Q: What does DFT-PBEsol give for ordered ZrSn0.5Ge0.5O4 [I-42m, tetragonal] (remark: doubtful: the cell and its end members may not have kept one structure)?
A: The mixing enthalpy with respect to I-42m Zr3GeO8 and I-42m Sn3GeO8 is 19.79 meV atom⁻¹.